First-principles data

At the r2SCAN + SOC level, n-type conduction in Suzuki phase Li₆MgBr₈ shows a Seebeck coefficient α for a doping density of 1e+18/cm³ at 300 K of -358 μV/K, a Seebeck coefficient α for a doping density of 1e+19/cm³ at 300 K of -173 μV/K and a Seebeck coefficient α for a doping density of 1e+20/cm³ at 300 K of -50 μV/K.

According to r2SCAN + SOC, n-type conduction in Ga₄SiO₈ (space group C2/m) has a Seebeck coefficient α for a doping density of 1e+18/cm³ at 300 K of -348 μV/K, a Seebeck coefficient α for a doping density of 1e+19/cm³ at 300 K of -164 μV/K and a Seebeck coefficient α for a doping density of 1e+20/cm³ at 300 K of -46 μV/K.

At the r2SCAN + SOC level, hole-type charge carriers in melilite-type Ba₂MgGe₂O₇ (remark: The holes are so heavy that they may hop rather than move in bands, which the calculation assumes) shows a Seebeck coefficient α for a doping density of 1e+18/cm³ at 300 K of 794 μV/K, a Seebeck coefficient α for a doping density of 1e+19/cm³ at 300 K of 595 μV/K, a Seebeck coefficient α for a doping density of 1e+20/cm³ at 300 K of 396 μV/K and a Seebeck coefficient α for a doping density of 1e+21/cm³ at 300 K of 195 μV/K.

According to r2SCAN + SOC, electrons in Ag3Co(CN)6 (space group P-31m) has a Seebeck coefficient α for a doping density of 1e+18/cm³ at 300 K of -679 μV/K, a Seebeck coefficient α for a doping density of 1e+19/cm³ at 300 K of -481 μV/K, a Seebeck coefficient α for a doping density of 1e+20/cm³ at 300 K of -284 μV/K and a Seebeck coefficient α for a doping density of 1e+21/cm³ at 300 K of -104 μV/K.

According to HSE06 + SOC, hole-type charge carriers in melilite-type Ba₂ZnGe₂OS₆ has a Seebeck coefficient α for a doping density of 1e+18/cm³ at 300 K of 707 μV/K, a Seebeck coefficient α for a doping density of 1e+19/cm³ at 300 K of 509 μV/K, a Seebeck coefficient α for a doping density of 1e+20/cm³ at 300 K of 313 μV/K and a Seebeck coefficient α for a doping density of 1e+21/cm³ at 300 K of 125 μV/K.

At the HSE06 + SOC level, n-type conduction in ordered Ga₀.₅Al₀.₅P (space group I4̄2d) shows a Seebeck coefficient α for a doping density of 1e+18/cm³ at 300 K of -483 μV/K, a Seebeck coefficient α for a doping density of 1e+19/cm³ at 300 K of -288 μV/K, a Seebeck coefficient α for a doping density of 1e+20/cm³ at 300 K of -116 μV/K and a Seebeck coefficient α for a doping density of 1e+21/cm³ at 300 K of -33 μV/K.

According to r2SCAN + SOC, n-type conduction in TmMgSn (space group I4/mmm) (remark: The undoped crystal's own electrons and holes change the coefficient by 10 μV/K or more up to 10²¹ per cm³ at 300 K, up to 10²¹ at 600 K and up to 10²¹ at 900 K, and the second set's often at heavier doping and lower temperature too. Those values, of which some even have their sign reversed, hang on the overlap, and on giving electrons and holes the same relaxation time. r2SCAN can close a real gap. In the DFT code and without spin-orbit coupling, HSE06 gives these bands no gap) has a Seebeck coefficient α for a doping density of 1e+18/cm³ at 300 K of 5 μV/K, a Seebeck coefficient α for a doping density of 1e+19/cm³ at 300 K of 5 μV/K, a Seebeck coefficient α for a doping density of 1e+20/cm³ at 300 K of 5 μV/K and a Seebeck coefficient α for a doping density of 1e+21/cm³ at 300 K of -2 μV/K.

At the r2SCAN + SOC level, n-type conduction in CaPdTeO₆ (space group P3̄1c) (remark: The electrons are so heavy that they may hop rather than move in bands, which the calculation assumes) shows a Seebeck coefficient α for a doping density of 1e+18/cm³ at 300 K of -792 μV/K, a Seebeck coefficient α for a doping density of 1e+19/cm³ at 300 K of -594 μV/K, a Seebeck coefficient α for a doping density of 1e+20/cm³ at 300 K of -395 μV/K and a Seebeck coefficient α for a doping density of 1e+21/cm³ at 300 K of -195 μV/K.

At the r2SCAN + SOC level, n-type conduction in KSn₂Cl₅ (space group I4/mcm) shows a Seebeck coefficient α for a doping density of 1e+18/cm³ at 300 K of -512 μV/K, a Seebeck coefficient α for a doping density of 1e+19/cm³ at 300 K of -314 μV/K, a Seebeck coefficient α for a doping density of 1e+20/cm³ at 300 K of -126 μV/K and a Seebeck coefficient α for a doping density of 1e+21/cm³ at 300 K of -61 μV/K.

At the HSE06 + SOC level, hole-type charge carriers in Rb₂SnO₂ (space group P2₁2₁2₁) shows a Seebeck coefficient α for a doping density of 1e+18/cm³ at 300 K of 555 μV/K, a Seebeck coefficient α for a doping density of 1e+19/cm³ at 300 K of 358 μV/K, a Seebeck coefficient α for a doping density of 1e+20/cm³ at 300 K of 173 μV/K and a Seebeck coefficient α for a doping density of 1e+21/cm³ at 300 K of 50 μV/K.

At the HSE06 + SOC level, hole-type charge carriers in sodalite-type Sr₄Al₆WO₁₆ (space group I4̄3m) shows a Seebeck coefficient α for a doping density of 1e+18/cm³ at 300 K of 576 μV/K, a Seebeck coefficient α for a doping density of 1e+19/cm³ at 300 K of 379 μV/K, a Seebeck coefficient α for a doping density of 1e+20/cm³ at 300 K of 192 μV/K and a Seebeck coefficient α for a doping density of 1e+21/cm³ at 300 K of 58 μV/K.

At the HSE06 + SOC level, electrons in Al4SiO8 (space group C2/m) shows a Seebeck coefficient α for a doping density of 1e+18/cm³ at 300 K of -379 μV/K, a Seebeck coefficient α for a doping density of 1e+19/cm³ at 300 K of -190 μV/K and a Seebeck coefficient α for a doping density of 1e+20/cm³ at 300 K of -57 μV/K.

According to r2SCAN + SOC, electrons in Cu2CdSnTe3Se (space group Cm) (remark: The undoped crystal's own electrons and holes change the coefficient by 10 μV/K or more up to 10¹⁹ per cm³ at 300 K, up to 10¹⁹ at 600 K and up to 10²⁰ at 900 K, and the second set's often at heavier doping and lower temperature too. Those values hang on the gap, and on giving electrons and holes the same relaxation time. r2SCAN usually makes a gap too narrow. HSE06 gives these bands a gap of 0.51 eV) has a Seebeck coefficient α for a doping density of 1e+18/cm³ at 300 K of -83 μV/K, a Seebeck coefficient α for a doping density of 1e+19/cm³ at 300 K of -124 μV/K and a Seebeck coefficient α for a doping density of 1e+20/cm³ at 300 K of -50 μV/K.

At the r2SCAN + SOC level, n-type conduction in WO₂(TeO₃) (space group Cc) shows a Seebeck coefficient α for a doping density of 1e+18/cm³ at 300 K of -685 μV/K, a Seebeck coefficient α for a doping density of 1e+19/cm³ at 300 K of -488 μV/K, a Seebeck coefficient α for a doping density of 1e+20/cm³ at 300 K of -302 μV/K and a Seebeck coefficient α for a doping density of 1e+21/cm³ at 300 K of -145 μV/K.

At the r2SCAN + SOC level, hole-type charge carriers in chalcopyrite ZnSnP₂ (space group I4̄2d) shows a Seebeck coefficient α for a doping density of 1e+18/cm³ at 300 K of 513 μV/K, a Seebeck coefficient α for a doping density of 1e+19/cm³ at 300 K of 320 μV/K, a Seebeck coefficient α for a doping density of 1e+20/cm³ at 300 K of 152 μV/K and a Seebeck coefficient α for a doping density of 1e+21/cm³ at 300 K of 42 μV/K.

According to r2SCAN + SOC, electrons in TlVO2(SO4)·3H2O (space group P21) (remark: The electrons are so heavy that they may hop rather than move in bands, which the calculation assumes) has a Seebeck coefficient α for a doping density of 1e+18/cm³ at 300 K of -747 μV/K, a Seebeck coefficient α for a doping density of 1e+19/cm³ at 300 K of -548 μV/K, a Seebeck coefficient α for a doping density of 1e+20/cm³ at 300 K of -351 μV/K and a Seebeck coefficient α for a doping density of 1e+21/cm³ at 300 K of -156 μV/K.

At the r2SCAN + SOC level, n-type conduction in Cu₂InAlSe₂S₂ (space group P1) (remark: The undoped crystal's own electrons and holes change the coefficient by 10 μV/K or more up to 10¹⁸ per cm³ at 900 K, and the second set's often at heavier doping and lower temperature too. Those values hang on the gap, and on giving electrons and holes the same relaxation time. r2SCAN usually makes a gap too narrow. HSE06 gives these bands a gap of 1.71 eV) shows a Seebeck coefficient α for a doping density of 1e+18/cm³ at 300 K of -261 μV/K, a Seebeck coefficient α for a doping density of 1e+19/cm³ at 300 K of -100 μV/K and a Seebeck coefficient α for a doping density of 1e+20/cm³ at 300 K of -28 μV/K.

According to HSE06 + SOC, n-type conduction in r-BS has a Seebeck coefficient α for a doping density of 1e+18/cm³ at 300 K of -639 μV/K, a Seebeck coefficient α for a doping density of 1e+19/cm³ at 300 K of -441 μV/K, a Seebeck coefficient α for a doping density of 1e+20/cm³ at 300 K of -249 μV/K and a Seebeck coefficient α for a doping density of 1e+21/cm³ at 300 K of -83 μV/K.

At the r2SCAN + SOC level, electrons in Pt3Sb (space group I4/mmm) (remark: The undoped crystal's own electrons and holes change the coefficient by 10 μV/K or more up to 10²¹ per cm³ at 300 K, up to 10²¹ at 600 K and up to 10²¹ at 900 K, and the second set's often at heavier doping and lower temperature too. Those values hang on the overlap, and on giving electrons and holes the same relaxation time. HSE06 gives these bands no gap) shows a Seebeck coefficient α for a doping density of 1e+18/cm³ at 300 K of -7 μV/K, a Seebeck coefficient α for a doping density of 1e+19/cm³ at 300 K of -6 μV/K, a Seebeck coefficient α for a doping density of 1e+20/cm³ at 300 K of -6 μV/K and a Seebeck coefficient α for a doping density of 1e+21/cm³ at 300 K of -3 μV/K.

According to HSE06 + SOC, n-type conduction in Ba₂Pd(PO₄)₂ (space group C2/m) has a Seebeck coefficient α for a doping density of 1e+18/cm³ at 300 K of -720 μV/K, a Seebeck coefficient α for a doping density of 1e+19/cm³ at 300 K of -522 μV/K, a Seebeck coefficient α for a doping density of 1e+20/cm³ at 300 K of -322 μV/K and a Seebeck coefficient α for a doping density of 1e+21/cm³ at 300 K of -111 μV/K.

At the HSE06 + SOC level, electrons in trigonal Se (space group P3121) shows a Seebeck coefficient α for a doping density of 1e+18/cm³ at 300 K of -378 μV/K, a Seebeck coefficient α for a doping density of 1e+19/cm³ at 300 K of -191 μV/K, a Seebeck coefficient α for a doping density of 1e+20/cm³ at 300 K of -64 μV/K and a Seebeck coefficient α for a doping density of 1e+21/cm³ at 300 K of -48 μV/K.

At the HSE06 + SOC level, holes in Pb7SnTe8 (space group Fm-3m) shows a Seebeck coefficient α for a doping density of 1e+18/cm³ at 300 K of 20 μV/K, a Seebeck coefficient α for a doping density of 1e+19/cm³ at 300 K of 72 μV/K, a Seebeck coefficient α for a doping density of 1e+20/cm³ at 300 K of 132 μV/K and a Seebeck coefficient α for a doping density of 1e+21/cm³ at 300 K of 41 μV/K.

At the HSE06 + SOC level, n-type conduction in BaTaVO₆ (space group P3) (remark: The electrons are so heavy that they may hop rather than move in bands, which the calculation assumes) shows a Seebeck coefficient α for a doping density of 1e+18/cm³ at 300 K of -773 μV/K, a Seebeck coefficient α for a doping density of 1e+19/cm³ at 300 K of -575 μV/K, a Seebeck coefficient α for a doping density of 1e+20/cm³ at 300 K of -378 μV/K and a Seebeck coefficient α for a doping density of 1e+21/cm³ at 300 K of -188 μV/K.

According to r2SCAN + SOC, hole-type charge carriers in Sr₃TiO₅ (space group I4/mcm) has a Seebeck coefficient α for a doping density of 1e+18/cm³ at 300 K of 769 μV/K, a Seebeck coefficient α for a doping density of 1e+19/cm³ at 300 K of 570 μV/K, a Seebeck coefficient α for a doping density of 1e+20/cm³ at 300 K of 372 μV/K and a Seebeck coefficient α for a doping density of 1e+21/cm³ at 300 K of 174 μV/K.

According to r2SCAN + SOC, n-type conduction in Zn(NH₃)₂Se₄ (space group P2₁) has a Seebeck coefficient α for a doping density of 1e+18/cm³ at 300 K of -542 μV/K, a Seebeck coefficient α for a doping density of 1e+19/cm³ at 300 K of -345 μV/K, a Seebeck coefficient α for a doping density of 1e+20/cm³ at 300 K of -156 μV/K and a Seebeck coefficient α for a doping density of 1e+21/cm³ at 300 K of -35 μV/K.

At the HSE06 + SOC level, holes in BaAu2SnS4 (space group I222) shows a Seebeck coefficient α for a doping density of 1e+18/cm³ at 300 K of 433 μV/K, a Seebeck coefficient α for a doping density of 1e+19/cm³ at 300 K of 238 μV/K and a Seebeck coefficient α for a doping density of 1e+20/cm³ at 300 K of 79 μV/K.

At the r2SCAN + SOC level, hole-type charge carriers in velikite (Cu₂HgSnS₄) (remark: The undoped crystal's own electrons and holes change the coefficient by 10 μV/K or more up to 10¹⁹ per cm³ at 300 K, up to 10²⁰ at 600 K and up to 10²⁰ at 900 K, and the second set's often at heavier doping and lower temperature too. Those values, of which some even have their sign reversed, hang on the gap, and on giving electrons and holes the same relaxation time. r2SCAN usually makes a gap too narrow. HSE06 gives these bands a gap of 0.70 eV) shows a Seebeck coefficient α for a doping density of 1e+18/cm³ at 300 K of -48 μV/K, a Seebeck coefficient α for a doping density of 1e+19/cm³ at 300 K of 148 μV/K, a Seebeck coefficient α for a doping density of 1e+20/cm³ at 300 K of 190 μV/K and a Seebeck coefficient α for a doping density of 1e+21/cm³ at 300 K of 69 μV/K.

According to HSE06 + SOC, hole-type charge carriers in YAgF₄ (space group P4/mmm) (remark: The holes are so heavy that they may hop rather than move in bands, which the calculation assumes) has a Seebeck coefficient α for a doping density of 1e+18/cm³ at 300 K of 861 μV/K, a Seebeck coefficient α for a doping density of 1e+19/cm³ at 300 K of 662 μV/K, a Seebeck coefficient α for a doping density of 1e+20/cm³ at 300 K of 464 μV/K and a Seebeck coefficient α for a doping density of 1e+21/cm³ at 300 K of 263 μV/K.

At the HSE06 + SOC level, n-type conduction in Ag₂MgSiS₄ (space group I4̄2m) shows a Seebeck coefficient α for a doping density of 1e+18/cm³ at 300 K of -320 μV/K, a Seebeck coefficient α for a doping density of 1e+19/cm³ at 300 K of -141 μV/K and a Seebeck coefficient α for a doping density of 1e+20/cm³ at 300 K of -38 μV/K.

At the r2SCAN + SOC level, holes in YRhTeO6 (space group P-31c) (remark: The holes are so heavy that they may hop rather than move in bands, which the calculation assumes) shows a Seebeck coefficient α for a doping density of 1e+18/cm³ at 300 K of 836 μV/K, a Seebeck coefficient α for a doping density of 1e+19/cm³ at 300 K of 638 μV/K, a Seebeck coefficient α for a doping density of 1e+20/cm³ at 300 K of 439 μV/K and a Seebeck coefficient α for a doping density of 1e+21/cm³ at 300 K of 238 μV/K.

According to r2SCAN + SOC, hole-type charge carriers in guanajuatite (Bi₂Se₃) (remark: The undoped crystal's own electrons and holes change the coefficient by 10 μV/K or more up to 10¹⁸ per cm³ at 600 K and up to 10¹⁹ at 900 K, and the second set's often at heavier doping and lower temperature too. Those values, of which some even have their sign reversed, hang on the gap, and on giving electrons and holes the same relaxation time. r2SCAN usually makes a gap too narrow. HSE06 gives these bands a gap of 0.99 eV) has a Seebeck coefficient α for a doping density of 1e+18/cm³ at 300 K of 587 μV/K, a Seebeck coefficient α for a doping density of 1e+19/cm³ at 300 K of 389 μV/K, a Seebeck coefficient α for a doping density of 1e+20/cm³ at 300 K of 198 μV/K and a Seebeck coefficient α for a doping density of 1e+21/cm³ at 300 K of 70 μV/K.

At the r2SCAN + SOC level, n-type conduction in CaTiSi₂O₇ (space group C2) (remark: The electrons are so heavy that they may hop rather than move in bands, which the calculation assumes) shows a Seebeck coefficient α for a doping density of 1e+18/cm³ at 300 K of -768 μV/K, a Seebeck coefficient α for a doping density of 1e+19/cm³ at 300 K of -570 μV/K, a Seebeck coefficient α for a doping density of 1e+20/cm³ at 300 K of -372 μV/K and a Seebeck coefficient α for a doping density of 1e+21/cm³ at 300 K of -179 μV/K.